First-principles data

According to GGA-PBEsol, Al incorporated on the Si sublattice in IrPtSi$_{4}$ (No. 70) (1/16 substitution) has a substitutional energy of -0.49 eV.

At the r²SCAN level, Co incorporated on the Cu sublattice in T′-phase La$_{2}$CuO$_{4}$ (1/5 substitution) shows a substitutional energy of -0.60 eV.

At the PET-MAD-S 1.6 (machine-learned potential) level, Cl substituting for Te in Zr2N2Te (P63/mmc) (1 in 6) shows a substitutional energy of -1.70 eV.

According to GGA-PBEsol, P incorporated on the Se sublattice (site 1 of 2) in Hg$_{2}$Zn$_{2}$SeTe$_{3}$ (No. 6) (1/4 substitution) has a substitutional energy of 0.96 eV.

At the r²SCAN+SOC level, Ba incorporated on the K sublattice in KCdCO$_{3}$F (No. 188) (1/6 substitution) shows a substitutional energy of -0.89 eV.

At the OFR2 level, Nb incorporated on the Zr sublattice in ZrMo$_{2}$ Laves phase (1/8 substitution) (remark: doubtful: it includes the strain energy of another functional's geometry) shows a substitutional energy of 0.64 eV.

According to rVV10, vanadium incorporated on the Hf sublattice in HfS$_{3}$ (No. 11) (1/8 substitution) has a substitutional energy of 2.54 eV.

According to PET-OMat-S+D3(BJ) (machine-learned potential), Si substituting for Te in HgTe (F-43m) (1 in 27) has a substitutional energy of 1.53 eV.